Simulation summary

Compound	Case	Functional	Remark	Nuclear quadrupole coupling constant C_Q of ¹⁷O [MHz]
InGaZnO4 quenched into the amorphous state at 3 K ps⁻¹	O atom (bonded to 3 In; 2.21 Å from the defect) at interstitial H (charge +1; as a hydroxyl; nearest metals Zn at 2.4 Å, In at 2.6 Å, In at 2.7 Å, In at 2.8 Å and In at 2.8 Å)	LAK on r²SCAN geometries	such values missed their lab check; a learned potential made the glass	3.96